Calculated properties

Compound & System & Functional & Remark & Bond length O-H [Å] & Bond length O-N (to the adsorbate) [Å] & Hydrogen-bond length from H to its acceptor (donated to O) [Å] & Hydrogen-bond length from H to its acceptor (accepted from O) [Å] \\
\hline
α-quartz SiO2(0001) with a geminal silanol density of 9.7 nm⁻² & surface O atom (bonded to H, and to N of the adsorbate; accepting an H bond from O, donating an H bond to O; 0.5 Å above the adsorbate-free surface's top heavy atom) beside reacted NH (turned into H2NO (with OH from the slab, on Si)), adsorbate coverage of 0.70 per nm² & r2SCAN+rVV10 & other products may be lower & 0.98 & 1.42 & 1.78 & 1.66 \\